compound & space group & system & method & remark & result \\
\hline
trigonal YHf$_2$N$_3$ & P$\bar{3}$m1 & (10$\bar{1}$2) slab & DFT (r2SCAN) & on (10−12), C next to Y, H to N & energy of CH4's fragments side by side in r2SCAN 0.48 eV \\
orthorhombic LaTi$_7$O$_{16}$ & Immm & - & r²SCANh & - & computed band gap 1.8 eV \\
La3Au3Sb4 & I-43d & (211) surface & DFT (r2SCAN) & - & surface energy 0.9 J/m² \\
monoclinic Rb$_3$BAs$_2$ & C2/c & (11$\bar{1}$) slab & DFT (r2SCAN) & - & surface energy 0.2 J/m² \\
tetragonal Ti$_8$GaC$_4$ & I4/m & - & DFT (PBEsol) & - & computed band gap 0.0 eV \\
cubic Al$_8$As$_7$N & F$\bar{4}$3m & - & DFT (r2SCAN) & - & formation energy -0.6 eV per atom \\
GdO(NO2) & Cmme & (110) surface, atoms: as cut & HSE06, as a correction to r²SCAN+rVV10 & - & ionisation energy by HSE06 6.30 eV; electron affinity by HSE06 2.59 eV \\
GeAs2 & Pbam & (010) surface & r²SCAN+D4 & - & ionization energy 5.1 eV \\
Y3AsS2 & Immm & - & DFT (r2SCAN) & - & formation energy -2.1 eV per atom \\
ReMo2S6 & Cm & without spin polarization & optB86b-vdW & - & volume 18 Å³ per atom \\
double perovskite strontium magnesium tungstate & I4/m & (110) slab & the study of adsorption in HSE06 (starting from r²SCAN's structures) & - & adsorption energy of H by HSE06 0.47 eV \\
ScTiSn & P4/nmm & - & DFT (r2SCAN) & the magnetic order is undecided & magnetic moment 0.0 μB per atom \\
orthorhombic Sc$_2$Zn$_3$Ga$_3$ & Pmmm & - & DFT (r2SCAN) & - & density 6.25 g/cm³; energy above competing phases 32 meV/atom; cohesive energy 3.08 eV/atom; states at Fermi level 0.38 per eV per atom \\
TiNb3C3 & Pm-3m & - & DFT (r2SCAN) & - & bulk modulus 266 GPa \\
monoclinic Cu$_2$HgSnTeS$_3$ & Cm & - & hybrid DFT (HSE06) & - & formation energy -0.3 eV per atom \\
rhombohedral Sb$_2$Se$_2$S & R$\bar{3}$m & Br$_{Se}$ center & a hydrogen-like model (on r²SCAN+rVV10's band mass) & a hydrogen-like estimate & defect's donor level, below the conduction-band bottom 0.00 eV; defect's deepest level, from the nearer band edge 0.00 eV \\